[vdW-DF-cx] Zn2SeTe (space group I-42d, tetragonal): CBM effective mass = 0.08 m_e
[GGA-PBEsol] geikielite (TiMgO3) (space group R-3, rhombohedral): calculated energy band gap = 3.63 eV [observed: band gap 3.7 eV (geikielite)]
[DFT-LDA] cubic SrF2 (space group Fm-3m), started as Pnma (remark: doubtful: a label or description may not fit the structure that was computed): calculated energy band gap = 6.92 eV
[r²SCAN] BaTiP2S8 (space group P-3), +3% biaxial strain in the (0001) plane: lattice constant a = 6.144 Å, lattice parameter c = 8.485 Å, mass density = 3.015 g cm⁻³, ⟨dNN⟩ = 2.200 Å, shortest bond length from Ba to its first coordination sphere = 3.466 Å, distance from Ba to its farthest first-shell neighbor = 3.556 Å
[GGA-PBEsol] Ta3W5 intermetallic (space group Im-3m, cubic) (remark: without LO-TO splitting): top zone-centre optical mode = 212 cm-1
[AK13] BaSrFeTaO6 (space group F-43m) (remark: not the ground state; doubtful): CBM effective mass = 0.99 m_e
[GGA-PBEsol] Ca3Se2Te (space group P-3m1, trigonal): static dielectric constant = 12.4
[TPSSh] Mg3SSeTe (space group Imm2, orthorhombic): calculated energy band gap = 2.71 eV